{"formula": "HfO6RuSr2", "sg": "I4/m", "case": "(100) biaxial strain, ε = -1%", "xc": "PBE", "unit-cell parameter c [Å]": 8.050, "mass density [g/cm3]": 7.041, "mean distance to the closest neighbouring atom [Å]": 2.125, "minimum first-shell coordination distance d_min of Sr [Å]": 2.634, "longest Sr–X distance (X = first-shell neighbor) [Å]": 3.067, "lattice strain perpendicular to the (100) planes [%]": 0.850}
{"formula": "Mg2Pt3O8", "sg": "R-3m", "case": "+2% biaxial strain in the (10-10) plane", "xc": "PBEsol", "unit-cell parameter c [Å]": 14.80, "mass density [g/cm3]": 8.104, "mean distance to the closest neighbouring atom [Å]": 2.039, "minimum first-shell coordination distance d_min of O [Å]": 2.001, "longest O–X distance (X = first-shell neighbor) [Å]": 2.249, "lattice strain perpendicular to the (10-10) planes [%]": -1.465}